Calculations on NiTiF8 (space group Imm2) with HSE06 yield a calculated band gap of 3.38 eV. With RPBE, we obtain for a (11-1) slab of PdPt2Ag12Au21 (space group P-1) a γ_surf of 0.63 J m-2. Calculations on CaSnTe2 (space group P4/nmm) with r²SCAN+rVV10 yield a density ρ of 5.38 g/cc, an E_hull (compound itself excluded from the hull) of 11 meV/atom and an E_coh per atom of 3.75 eV atom⁻¹. With HSE06, we obtain for LiBiCuSbS4 (space group Pmn21) a calculated band gap of 1.61 eV. Calculations on CsCuZrSe2S (space group Cmcm) with an optimally tuned hybrid (PBE-based, with a spin-orbit correction) yield a calculated band gap indirectness (E_dir − Eg) from the optimally tuned hybrid of 0.00 eV. Calculations on BeAl2SiP4 (space group I-42m) with r2SCAN yield a density ρ of 2.40 g/cc, an E_hull (compound itself excluded from the hull) of 30 meV/atom and an E_coh per atom of 4.23 eV atom⁻¹. Calculations on Cs3CuSi4 (space group P-4m2) with HSE06 yield a V/N of 35.5 Å3/atom. Calculations on a (110) slab of byströmite (MgSb2O6) with r²SCAN+rVV10 yield an ionisation energy of 7.69 eV. Calculations on the (010) surface of ZnIn2GeN4 (space group Pna21) with the study of adsorption in HSE06 (starting from r²SCAN's structures) yield an E_ads(O) from HSE06 of 2.14 eV, an E_ads(S) from HSE06 of -0.35 eV and a HSE06 adsorption energy of O relative to that of S of 2.49 eV. Calculations on BaY2Pd3 (space group Cmcm) with r2SCAN yield a magnetic moment per atom of 0.00 μB/atom. Calculations on KTa3InSb4 (space group P6/mmm) with a learned potential, on slabs that it relaxed and DFT didn't yield a mean surface energy γ of the equilibrium morphology (slabs relaxed by ML force field, not by DFT) of 0.44 J m-2, an area fraction of the dominant facet family in the Wulff shape (MLIP-relaxed slabs, no DFT relaxation) of 67 %, a flatness of the Wulff construction from slabs optimized with a machine-learned interatomic potential and not with DFT of 4.74, an equilibrium crystal shape (ECS) elongation from MLFF-relaxed slabs without DFT relaxation of 1 and a sphericity of the equilibrium crystal shape from slabs relaxed with a machine-learning potential rather than DFT of 0.64. With RPBE, we obtain for the (010) surface of NbGaGe (space group Fdd2) a RPBE adsorption energy of H of -0.08 eV.